First-principles data

r²SCAN+rVV10 predicts that a lone Mn adatom on stepped Rh(111) at the B step (triangular microfacet) (remark: this method missed its lab check on metal adatoms; the slab's magnetism may be an artefact) has an adatom adsorption energy at the lower step edge, referenced to the isolated atom (negative if bound) of -4.440 eV.

RPBE gives a single Nb adatom at a densely packed step edge of Al(100) (remark: the same calculation in r2SCAN+rVV10 missed its lab check on metal adatoms; the adatom is metastable, as it's lower once it enters or rearranges the surface; functionals disagree on its spin) an adatom adsorption energy at the lower step edge, referenced to the isolated atom (negative if bound) of -4.689 eV.

RPBE gives a single In adatom at a densely packed step edge of W(110) (remark: the same calculation in r2SCAN+rVV10 missed its lab check on metal adatoms) an adatom adsorption energy at the lower step edge, referenced to the isolated atom (negative if bound) of -3.090 eV.

PBEsol predicts that a single Sn adatom at a densely packed step edge of Nb(110) (remark: the same calculation in r2SCAN+rVV10 missed its lab check on metal adatoms) has an adatom adsorption energy at the lower step edge, referenced to the isolated atom (negative if bound) of -5.322 eV.

PBEsol gives a single Ti adatom at a densely packed step edge of V(110) (remark: the same calculation in r2SCAN+rVV10 missed its lab check on metal adatoms) an adatom adsorption energy at the lower step edge, referenced to the isolated atom (negative if bound) of -6.145 eV.

PBEsol predicts that a single Fe adatom at a close-packed step of Mo(110) (remark: the same calculation in r2SCAN+rVV10 missed its lab check on metal adatoms) has an adatom adsorption energy at the lower step edge, referenced to the isolated atom (negative if bound) of -5.402 eV.